First-principles data

Task: estimate the DFT (PBE) result for SnK2O3 [Pnma].
Answer: calculated minimum direct band gap 2.351 eV

Q: What does DFT (r2SCAN) give for Si3TiO8 [Cmmm]?
A: The calculated minimum direct band gap is 2.652 eV.

Task: estimate the PBE0 result for sphalerite-type CdTe.
Answer: calculated minimum direct band gap 1.945 eV
Experimentally, it has a band gap of 1.56 eV (bulk).

Task: estimate the HSEsol result for ordered CdS0.6Se0.4 [R3m].
Answer: calculated minimum direct band gap 1.492 eV